Calculations on monoclinic rubidium lithium actinium antimonide RbLi2AcSb2 (space group C2/m) with SevenNet-l3i5 (machine-learned potential) yield an atomic volume of 33 A^3/atom. With optB88-vdW, we obtain for trigonal strontium yttrium sulfide Sr2YS3(11-20) (space group P-3m1) (t_film = 8.1 Å) (remark: doubtful: it includes the strain energy of another functional's geometry) a surface energy of 1.1 J m⁻². With SG4, we obtain for rhombohedral cadmium mercury zinc selenide Cd2HgZn2Se5(11-20) (space group R3m) (t_film = 8.3 Å) an ionisation energy of 5.5 eV. Calculations on Au substituting for Ag in Ca2Ni3AgSb4 (space group P-4m2) (1 in 4) with OFR2 (remark: doubtful: it includes the strain energy of another functional's geometry) yield an energy of substitution of -0.2 eV. With r2SCAN+rVV10, we obtain for tetragonal magnesium nickel arsenide MgNi4As2(0 0 1) (space group P42/mnm) (t_film = 5.5 Å) a surface energy of 1.8 J m⁻². Calculations on the point defect Cd_Ag (site 1 of 3) in tetragonal intermetallic Ag6Cu (space group I4/mmm) (1 of 30 replaced) with DFT (r2SCAN) yield a D(E) averaged from about 0.4 eV below to about 0.4 eV above EF of 0.264 states/eV per atom. Calculations on the point defect S_P in monoclinic GaBaP2O8 (space group C2/m) (1 of 8 replaced) with DFT-PBEsol (remark: doubtful: the cell isn't fully relaxed) yield an energy of substitution of 1.1 eV. Calculations on Ir substituting for Co in LaCoAl (space group Pbcm) (1 in 8) with vdW-DF-C09 (remark: doubtful: it includes the strain energy of another functional's geometry) yield an energy of substitution of -1.2 eV. With BLYP, we obtain for orthorhombic Sn11Au6Ni6La6Sb (space group Cmm2) a D(E) averaged from about 0.4 eV below to about 0.4 eV above EF of 0.435 states/eV per atom. Calculations on rhombohedral rubidium niobium chloride RbNbCl6 (space group R-3m) with DFT-PBEsol yield a c13 of 6.54 GPa, a c33 of 27.05 GPa, a c44 of 5.57 GPa and a Poisson's ratio (Hill) of 0.328. With hybrid DFT (HSE06), we obtain for triclinic Y6Ge2As3Se (space group P-1) a D(E) averaged from about 0.4 eV below to about 0.4 eV above EF of 0.267 states/eV per atom. With DFT-PBEsol, we obtain for a (100) thin film of titanium tungsten boride Ti2WB2 (~9 Å thick, indexed on the ordered crystal's axes) a D(E) averaged from about 0.2 eV below to about 0.2 eV above EF of 0.631 states/eV per atom. Calculations on Ta7Se12 (space group C2/m) with rev-vdW-DF2 yield a calculated band-gap energy of 0.0 eV. Calculations on a 2D sheet of rhombohedral LuOBr (space group R-3m) (1 layer thick) with MS0 yield an ionisation energy of 7.5 eV. With hybrid DFT (HSE06), we obtain for tetragonal InAgMgCaSe4 (space group I-4) a calculated band-gap energy of 2.3 eV. Calculations on the point defect La_Ta in cubic intermetallic TaCo2Al (space group Fm-3m) (1 of 8 replaced) with DFT-PBEsol yield a D(E) averaged from about 0.4 eV below to about 0.4 eV above EF of 0.631 states/eV per atom, a degree of spin polarisation around EF of 7.14 %, a net magnetic moment of the simulation cell (spin only) of 12.24 Bohr magnetons and a maximum site-projected spin moment of 0.908 Bohr magnetons. Calculations on tetragonal titanium vanadium germanide Ti2VGe2 (space group P4/mbm) with DFT-PBEsol yield a D(E) averaged from about 0.2 eV below to about 0.2 eV above EF of 0.573 states/eV per atom, a G_VRH of 96.67 GPa, a modulus of elasticity (Hill average) of 240.5 GPa, a c11 of 276.8 GPa, a c12 of 118.0 GPa and a c13 of 105.0 GPa. Calculations on orthorhombic cobalt nitride Co2N(1 0 0) (space group Pnnm) (t_film = 8.4 Å) with DFT-PBEsol yield a vacuum work function of 4.6 eV. With hybrid DFT (HSE06), we obtain for CuZn2Al (space group Pmmn) (remark: doubtful: it includes the strain energy of another functional's geometry) a ΔEf of -0.1 eV atom⁻¹. Calculations on orthorhombic Al3Cu2CoZrSc2(0 1 0) (space group Amm2) (t_film = 11.3 Å) with hybrid DFT (HSE06) (remark: doubtful: it includes the strain energy of another functional's geometry) yield a surface energy of 1.5 J m⁻². Calculations on a neutral Fe-on-Ir antisite in MgFeIr2 (space group P4/mmm) (32-atom cell) with PBEsol+DMFT yield a maximum long-time d-shell magnetic moment in the paramagnetic phase of 1.881 Bohr magnetons and a largest instantaneous d-electron local moment of 2.409 Bohr magnetons. With DFT-PBEsol, we obtain for BiGaO3 (space group Pmc21) a directionally averaged hole effective mass (harmonic mean) of 1.094 mₑ, a G_VRH of 52.52 GPa, a modulus of elasticity (Hill average) of 134.3 GPa, a Poisson's ratio (Hill) of 0.278 and a polycrystalline longitudinal sound velocity of 4.490 km s⁻¹. Calculations on the (110) surface of Fe2Ni5 (space group C2/c) (8.0 Å film) with HSE12s yield a magnetic moment of 1.6 Bohr magnetons per atom. Calculations on the point defect Ti_Y (site 1 of 3) in triclinic yttrium nickel iodide Y6NiI10 (space group P-1) (1 of 12 replaced) with AM05 (remark: doubtful: it includes the strain energy of another functional's geometry) yield an energy of substitution of 2.0 eV. Calculations on orthorhombic nickel phosphide Ni3P(0 0 1) (space group Cmcm) (t_film = 9.9 Å) with hybrid DFT (HSE06) yield a calculated band-gap energy of 0.0 eV. Experimentally, bulk Ni3P (I-4) has a band gap of 0 eV (a metal, no gap). Calculations on tetragonal thorium osmium silicide ThOsSi3(1 0 0) (space group I4mm) (t_film = 10.5 Å) with hybrid DFT (HSE06) (remark: doubtful: it includes the strain energy of another functional's geometry) yield a surface energy of 1.7 J m⁻². With DFT-PBEsol, we obtain for orthorhombic intermetallic Ni5Sn(1 0 0) (space group Cmmm) (t_film = 3.7 Å) (remark: doubtful) a magnetic moment of 0.4 Bohr magnetons per atom. Calculations on the point defect Ru_Co in tetragonal intermetallic CoPtNi2Al2 (space group P4mm) (1 of 4 replaced) with MACE-MPA-0 (machine-learned potential) (remark: doubtful: it relaxed to a cell whose proportions differ from the given one's by over 8%) yield an energy of substitution of 0.3 eV. Calculations on the (100) surface of Ta2WB2 (space group P4/mbm) (18.2 Å film) with WC (remark: doubtful: it includes the strain energy of another functional's geometry) yield a surface energy of 4.0 J m⁻². Calculations on the point defect Nb_In in cubic InN (1 of 16 replaced) with hybrid DFT (HSE06) yield a calculated width of the largest electronic gap close to EF of 0.569 eV and a calculated energy separation between the highest filled and lowest empty states of 0.000 eV. In the lab, undoped InN (zincblende, F-43m) shows a band gap of 0.61 eV (direct). Calculations on the (110) surface of In2AlAs3 (space group C2221) (11.3 Å film) with WC yield an ionisation energy of 4.6 eV. With optPBE-vdW, we obtain for the neutral point defect Cr_Cu (next to 12 Cu) in cubic intermetallic CrCu7 (space group Fm-3m) (calculated in a cell of 32 atoms) a D(E) averaged from about 0.4 eV below to about 0.4 eV above EF of 0.433 states/eV per atom, a degree of spin polarisation around EF of -1.92 %, a net magnetic moment of the simulation cell (spin only) of 20.55 Bohr magnetons and a maximum site-projected spin moment of 3.401 Bohr magnetons.